Computed values

Calculations on InSb (F-43m) with S on 3.12% of the Sb sites (4.5×10²⁰ cm⁻³) (periodic array of neutral dopants, at the undoped r2SCAN+rVV10 lattice, no spin-orbit coupling) with r²SCAN (remark: not checked against measurements) yield a computed undoped host band gap of 0.106 eV.
Calculations on the 4H polytype of SiC (P6₃mc) with selenium substituted for 2.78% of its carbon atoms (1.3×10²¹ dopants per cm³) (supercell with periodic neutral dopants, hexagonal site, 4 nearest-neighbour Si, lattice vectors of the undoped host (r2SCAN), site symmetry m, scalar-relativistic (no SOC)) with HSE06 on r²SCAN geometries (remark: not checked against measurements) yield a computed undoped host band gap of 3.137 eV.
Calculations on InGaZnO4 in the R3m structure with 25% Pb occupancy of the Ga positions (dopant density 3.1×10²¹ cm⁻³) (Ga and Zn on separate crystal planes, periodically arranged neutral dopants, cell fixed to the undoped r2SCAN one, spin-orbit interaction omitted) with HSE06 on r²SCAN geometries (remark: not checked against measurements) yield a computed undoped host band gap of 2.996 eV.
Calculations on 2H-MoS2:C (P63/mmc, [C] = 7.7×10²⁰ cm⁻³, 2.08% of S sites) (neutral dopants periodically arranged in the layered bulk, cell fixed to the undoped r2SCAN+rVV10 one, spin-orbit interaction omitted) with HSE06 on r²SCAN+rVV10 geometries (remark: not checked against measurements) yield a computed undoped host band gap of 1.489 eV.
Calculations on CdTe (space group F-43m) doped with 9.0×10²⁰ cm⁻³ Na occupying 6.25% of the Cd sublattice (neutral dopants in a periodic supercell, lattice constants fixed at the undoped r2SCAN+rVV10 values, without SOC) with LAK on r²SCAN geometries (remark: not checked against measurements) yield a computed undoped host band gap of 1.411 eV.
Calculations on MgZnO2:Sb (space group Pmc2₁) with Sb substituting 12.5% of Zn, [Sb_Zn] = 2.6×10²¹ cm⁻³ (chemically ordered alloy, supercell of neutral dopants, lattice constants from undoped r2SCAN, m dopant site, SOC not included) with LAK on r²SCAN geometries (remark: not checked against measurements) yield a computed undoped host band gap of 2.852 eV.
Calculations on Si (Fd-3m) substitutionally doped with 1.5×10²¹ cm⁻³ Cd (3.12 at.%) (regularly spaced neutral dopants, constrained to the pristine r2SCAN cell, no SO coupling) with TASK on r²SCAN geometries (remark: not checked against measurements) yield a computed undoped host band gap of 1.024 eV.
Calculations on c-SrTiO3:Nb (Pm-3m) with Nb_Ti on 6.25% of Ti sites, 1.0×10²¹ cm⁻³ (regularly spaced neutral dopants, constrained to the pristine r2SCAN cell, no SO coupling) with r²SCAN (remark: not checked against measurements) yield a computed undoped host band gap of 2.279 eV.
Calculations on AlAs (space group F-43m) doped with 6.8×10²⁰ cm⁻³ C occupying 3.12% of the Al sublattice (regularly spaced neutral dopants, constrained to the pristine r2SCAN cell, no SO coupling) with TASK on r²SCAN geometries (remark: not checked against measurements) yield a computed undoped host band gap of 2.452 eV.
Calculations on MgZnO2 (Pmc21) with Ce on 6.25% of the Zn sites (1.3×10²¹ cm⁻³) (ordered alloy, periodic array of neutral dopants, at the undoped r2SCAN lattice, no spin-orbit coupling) with HSE06 on r²SCAN geometries (remark: not checked against measurements) yield a computed undoped host band gap of 3.844 eV.
Calculations on ZnO (P63mc) with Mn on 2.78% of the Zn sites (1.2×10²¹ cm⁻³) (periodic array of neutral dopants, at the undoped r2SCAN lattice, no spin-orbit coupling) with HSE06 on r²SCAN geometries (remark: not checked against measurements) yield a computed undoped host band gap of 2.514 eV and a computed HOMO–LUMO gap of the doped supercell over the sampled k-points of 1.850 eV.
With LAK on r²SCAN geometries, we obtain for AlN (space group P63mc) doped with 3.0×10²¹ cm⁻³ S (6.25% of the N sublattice) (regularly spaced neutral dopants, constrained to the pristine r2SCAN cell, no SO coupling) (remark: not checked against measurements) a computed undoped host band gap of 5.365 eV.